Ni5Ge3 [C2/c] (-2% uniaxial strain along [001]) was studied in DFT (PBEsol), where its longest distance from Ni to its first shell of neighbours equals 2.887 Å and its mean transverse strain equals 0.665 %.
FeB-type YNi ((100) plane strained biaxially by +1.5%) was studied in DFT (PBEsol), where its longest distance from Ni to its first shell of neighbours equals 2.517 Å and its strain normal to the (100) plane equals -1.869 %.